We ran r²SCAN+rVV10 on Cs<sub>3</sub>SeI (Pnma) and found that its density is 3.61 g/cm3, its energy relative to competing phases is 102 meV atom⁻¹ and its atomisation energy per atom is 2.71 eV/atom.
We ran DFT (r2SCAN) on CsAuS2 (P2/c) and found that its mean atomic volume is 33 Å3/atom.